Simulation summary

| crystal | symmetry | system | method | mean radial shift ⟨Δr⟩ of the defect's first neighbours (negative if inward) [Å] | largest displacement of a host atom [Å] |
|---|---|---|---|---|---|
| Hf4SnAsN2 | P-6m2 | neutral N vacancy, 32-atom cell | r2SCAN | 0.016 | 0.030 |